Compound  Space group  Case  Method  Remark  Mean electron mass [m_e]  experiment
trigonal Ge1 La1 Nb1 O6  P-31c, no. 163  -  HSE  -  1.13  -
CdMgSeTe  R3m  -  SG4  -  0.12  -
ZrS3  Cmcm  at 4.5 GPa  GFN1-xTB (tight binding)  doubtful: it relaxed to a cell whose proportions differ from the given one's by over 8%  0.33  -
KSnSb  P63mc  -  r²SCAN  -  0.10  -
tetragonal silver indium selenide  P4$_{2}$/m, no. 84  +1% strain along the [100] axis, no transverse cell relaxation  r²SCAN  -  0.41  -
Cd3HgZn4Se8  R3m  at 1.5 GPa  r²SCAN  -  0.09  -
cubic magnesium orthogermanate  Fd-3m, no. 227  -  r²SCAN  -  0.35  -
LiNbRuSi  F-43m  -  GAM  doubtful: the gap is so narrow that the bands may be inverted  0.35  -
monoclinic C$_{4}$H$_{12}$Cl$_{2}$PtS$_{2}$  P2$_{1}$/c, no. 14  at 1.5 GPa  SCAN  doubtful  1.51  -
K2NiF4-type Ca2GeO4  I4/mmm  +0.75% biaxial strain in the (100) plane  DFT-LDA  -  0.42  -
trigonal Cd3 Mg1 S1 Se3  P3m1, no. 156  -  GGA-PBEsol  -  0.11  -
tetragonal In2 O6 Sr3  I4/mmm, no. 139  -  LAK  -  0.35  -
trigonal Cd1 Mg2 O4 Zn1  P3m1, no. 156  +1.2% equibiaxial strain in (0001)  rSCAN  -  0.29  -
CAsF5N2OSe2  P21/c, no. 14  at the lattice parameters of CAsF5N2OS2  rVV10  -  3.04  -
LaAsO4  I41/a  -  GGA-PBEsol  -  0.58  -
triclinic S3 Se1 Sn2  P-1, no. 2  -  rev-vdW-DF2  doubtful  0.37  -
monoclinic F5 Pb1 Sb1  Cc, no. 9  -  r²SCAN+rVV10  -  1.29  -
trigonal Cd3 Se5 Te1 Zn3  P3m1, no. 156  +1.6% equibiaxial strain in (0001)  GLLB-SC  -  0.10  -
Cd4ZnSTe4  Cm  -  GGA-PBEsol  -  0.06  -
trigonal bismuth telluride  P-3m1, no. 164  +2% equibiaxial strain in (0001)  GLLB-SC  -  0.14  unstrained Bi2Te3 (tetradymite, R-3m): electron mass = 0.58 m_e (density-of-states)
orthorhombic Ag1 S1 Sc1 Te1  I2$_{1}$2$_{1}$2$_{1}$, no. 24  -  r²SCAN  -  0.74  -
rhombohedral C1 O1 Se1  R3m, no. 160  at 1 GPa  rev-vdW-DF2  doubtful  1.84  -
layered lithium chromium oxide  -  -0.8% uniaxial deformation along [0001]  GGA-PBEsol  not the ground state  1.15  -
triclinic C$_{18}$H$_{10}$F$_{3}$NO$_{6}$S$_{4}$  P-1, no. 2  at 1 GPa  DFT-LDA  -  5.96  -